DFT results

[PET-OMat-S (machine-learned potential)] Ta₂FeSi₂ [No. 127]: formation energy = -0.49 eV/atom
[TM] Hf₂TiTe₆ [No. 12] (remark: doubtful: it includes the strain energy of another functional's geometry): formation energy = -0.82 eV/atom
[rev-vdW-DF2] Sr₂Ag₂SeTeF₂ [No. 8] (remark: doubtful: it includes the strain energy of another functional's geometry): formation energy = -2.04 eV/atom
[DFT-PBEsol] ordered Sn₀.₇₅Si₀.₂₅ [No. 51]: formation energy = 0.10 eV/atom